Simulation summary

Within DFT (PBE), SiC (space group Imm2) is found to have a maximum phonon frequency at Γ (simulation cell) of 895.5 cm^-1 and a mixing energy relative to Si and C in the I4/mmm structure of 44.62 meV per atom. Within PET-MAD-S 1.6 (machine-learned potential), CdZnMoWO8 (space group P2) is found to have a maximum phonon frequency at Γ (simulation cell) of 869.6 cm^-1 and a ΔE_mix vs. P2 CdZnW2O8 and P2 CdZnMo2O8 of 3.319 meV per atom. Pa2SO3 (space group #224) was studied in MACE-MPA-0 (machine-learned potential), where its maximum phonon frequency at Γ (simulation cell) equals 373.8 cm^-1. MgZnI4 (space group #10) was studied in DFT (LDA), where its maximum phonon frequency at Γ (simulation cell) equals 267.5 cm^-1.